When ordered Ge0.4Si0.6 [Cm, #8] is calculated with PBEsol, the calculated band gap is 0.40 eV.

When CGe3Si2 [Imm2, #44] is calculated with revTPSS, the calculated band gap is 0.00 eV.